First-principles data

harmonic transition-state theory on optB88-vdW//rev-vdW-DF2 predicts that dissociation of adsorbed Si2H6 into 2 adsorbed SiH3 on Mo(110) at a F precoverage of 7.1 nm⁻² (surface cell area 1.12 nm²) (remark: the same calculation in rev-vdW-DF2 missed its lab check on clean surfaces' barriers; the layer rearranges into a higher form than its reference, and a lower one may exist; further bonds break past the saddle) has a log10 of the reactive sticking probability at 300 °C, assuming no blocking by the layer of 0.0.